First-principles data

NaGaI4, two-dimensional (2D) nanosheet by RPBE => ionisation energy 6.2 eV
Ga2SeS, sheet by PBEsol (remark: doubtful) => ionisation energy 6.2 eV
GaTe, two-dimensional (2D) nanosheet, biaxial in-plane strain ε = +0.75% by PBE+D3(BJ) => ionisation energy 5.3 eV
ZrSe3, two-dimensional (2D) nanosheet, biaxial in-plane strain ε = +0.8% by LDA => ionisation energy 5.4 eV
In5GaSe6, two-dimensional (2D) nanosheet, biaxial in-plane strain ε = -0.75% by PBE0@PBE (remark: doubtful) => ionisation energy 6.7 eV
HfZrS4, sheet, +3% biaxial strain in its plane by PBEsol => ionisation energy 6.5 eV
GeSc2Se4, two-dimensional (2D) nanosheet, biaxial in-plane strain ε = -0.75% by HSE06 (remark: doubtful) => ionisation energy 5.3 eV
Ga6Te3SeS2, two-dimensional (2D) nanosheet by HSE06@PBE (remark: doubtful) => ionisation energy 5.8 eV
ZrPtS2Se2, two-dimensional (2D) nanosheet by WC (remark: doubtful) => ionisation energy 5.5 eV
InSbTe3, two-dimensional (2D) nanosheet by BLYP (remark: doubtful) => ionisation energy 4.9 eV
SnSe, sheet by PBEsol => ionisation energy 4.2 eV
Pt2SSe3, two-dimensional (2D) nanosheet by HSE06 (remark: doubtful) => ionisation energy 6.2 eV